Computed values

We ran DFT-r2SCAN on CaAgSe2O8 (C2/m, monoclinic) (remark: without LO-TO splitting) and found that its highest Γ-point phonon frequency is 936 1/cm. When BaTe (barium monotelluride) (Pm-3m, cubic) is calculated with r²SCAN with spin–orbit coupling (remark: The undoped crystal's own electrons and holes change the coefficient by 10 μV/K or more up to 10¹⁸ per cm³ at 900 K, and the second set's often at heavier doping and lower temperature too. Those values hang on the gap, and on giving electrons and holes the same relaxation time. r2SCAN usually makes a gap too narrow. HSE06 gives these bands a gap of 1.42 eV), the intrinsic Seebeck coefficient at 600 K is 56 μV/K and the intrinsic Seebeck coefficient at 900 K is 20 μV/K.